Computed values

At the PBEsol on HSE06 geometries level, Zn on Al's site next to Zr on Al's site in α-Al2O3 (R-3c) (charge -1, spin 1/2, about C1 symmetry) shows an integrated spin density summed over all Al sites of 0.04 electrons, an integrated spin density summed over all O sites of 0.29 electrons, an integrated spin density summed over all Zn sites of 0.01 electrons and an integrated spin density summed over all Zr sites of 0.66 electrons.
At the DFT-HSE06 level, the (H_{i} + Be_{Al}) complex in wurtzite AlN (charge state -1, total spin 1/2, point group approx. Cs) (remark: this charge is never the stable one) shows an integrated spin density summed over all Al sites of 0.08 electrons, an integrated spin density summed over all Be sites of 0.00 electrons, an integrated spin density summed over all H sites of 0.53 electrons and an integrated spin density summed over all N sites of 0.39 electrons.